First-principles data

We ran DFT (r2SCAN) on CZTSe (Cu2ZnSnSe4) (#25) and found that its theoretical density is 5.609 g/cm3 and its average nearest-neighbor distance ⟨d_NN⟩ is 2.425 Å. When Cu2ZnSnSe4 (tetragonal, I-4) is measured, the density is 5.689 g/cm³.